Calculated properties

## tetragonal Ba₂TiSnSe₆ (space group P4/mmm, no. 123)
PBEsol results
remark: doubtful
density of states within about 0.2 eV of the Fermi level: 0.423 states/eV per atom

## CoNiC4 (space group R-3m)
PBEsol results
density of states within about 0.2 eV of the Fermi level: 0.541 states/eV per atom